Simulation summary

In2CuBa in Cmcm, No. 63; r2SCAN; bandwidth of hyperbolic dispersion: 0.00 eV; average interband contribution to Im(ε) in the 800–2500 nm range: 22
OsNd2NaO6 in P2_1/c, No. 14; r2SCAN; elastic constant C44: 73.4 GPa; elastic constant C55: 54.5 GPa; elastic constant C66: 68.7 GPa; elastic constant C15: -2.8 GPa; elastic constant C25: -8.4 GPa; elastic constant C35: 9.1 GPa
Al4PtY in Cmcm, No. 63; r2SCAN; unscreened plasma energy of the conduction electrons: 4.49 eV; minimum unscreened ħω_p over polarizations: 2.83 eV; lowest plasmon excitation energy: 15.95 eV; Q_LSP (−ε′/ε″) at 633 nm: 0.13; opaque-surface solar absorptance α_sol: 39 %; luminous transmittance of a 10 nm thick film: 20 %
TlCsTe in C2/m, No. 12; HSE06; theoretical Eg (direct): 1.92 eV; theoretical band gap with SOC: 1.55 eV; theoretical lowest direct energy gap with spin–orbit effects: 1.76 eV
Al2ZnAu2 in Pmmn, No. 59; r2SCAN; closest Au–Al contact distance: 2.58 Å; closest Au–Zn contact distance: 2.61 Å
Ac3LaCs4Se8 in R-3m, No. 166; r²SCAN+rVV10; distance to the convex hull: 2 meV atom⁻¹; cohesive energy: 4.63 eV atom⁻¹; crystal density: 5.48 g/cm3; formation energy with SOC: -2.097 eV atom⁻¹
Al5Ti2Hf in I4/mmm, No. 139; r2SCAN; bandwidth of hyperbolic dispersion: 0.00 eV; average interband contribution to Im(ε) in the 800–2500 nm range: 29
GaScLi2Br6 in R3, No. 146; r²SCAN with spin–orbit coupling; electronic band gap at the r2SCAN+SOC level: 2.44 eV